DFT results

monoclinic Cd3PbSe2Te2 in Cm, Cl(Se) defect (4-fold site), sublattice concentration 1/8; N12; computed widest band gap in the vicinity of the Fermi level: 0.842 eV; computed HOMO-LUMO gap: 0.000 eV
rhombohedral HfSeH2 in R-3m, ultrathin sheet, thickness 1 layer; r2SCAN+rVV10 (remark: doubtful: it includes the strain energy of another functional's geometry); formation enthalpy: -0.84 eV/atom
tetragonal RhRuZr4 in P4/mmm; PBEsol; atomic volume: 18.5 Å³/atom
monoclinic LaBa5O6 in C2/m, neutral Va(O) defect (site 2 of 2), 36-atom host supercell; HSE06; density of states within about 0.4 eV of the Fermi energy: 0.220 states/eV per atom
hexagonal ordered Mg2IrGe0.5Si0.5 in P-6m2; LDA; density of states within about 0.4 eV of the Fermi energy: 0.274 states/eV per atom
Li2Ta3N5 in C2/m; SG4; computed E_gap: 0.00 eV
(001) orthorhombic Al3Ru6Nb2Ti surface in Immm, thickness t = 6.5 Å; HSE06 (remark: doubtful); density of states within about 0.2 eV of the Fermi energy: 0.399 states/eV per atom
CaCu3Sn4O12 in Im-3, neutral Sn vacancy, 40-atom cell; LDA (remark: doubtful: the run may have ended in a false, metastable or unconverged electronic or spin state); computed widest band gap in the vicinity of the Fermi level: 0.995 eV; computed HOMO-LUMO gap: 0.000 eV
Pd6SnTe2 in I4mm, (100) surface, 8.0 Å film; PBEsol; density of states within about 0.2 eV of the Fermi energy: 0.579 states/eV per atom
La8PtAs3Te4 in R-3m, Br substituting for Te (site 1 of 2), 1 in 8; HSE06; energy of substitution: 0.44 eV
Cd3Hg3S2Te4 in Pm, Se substituting for Te (site 2 of 4), 1 in 8; HSE06; energy of substitution: -0.18 eV
hexagonal Ni2Ge in P-62m, neutral Va(Ni) defect (12-fold site), Ge-rich limit, 27-atom supercell; LDA (remark: doubtful: it includes the strain energy of another functional's geometry); E_form: 0.40 eV
Co6GaAl5 in Cmmm; r2SCAN; atomic volume: 11.3 Å³/atom
(110) tetragonal In5NiRh4 surface in P4/mmm, thickness t = 6.6 Å; PBEsol; surface energy γ: 1.31 J m⁻²
SrCaNb2O6 in I-42m, (100) surface, 8.4 Å film; PBEsol; electron work function: 2.77 eV
cubic Co2Ta in Fd-3m, Re(Ta) defect, sublattice concentration 1/8; HSE06 (remark: doubtful); energy of substitution: -0.35 eV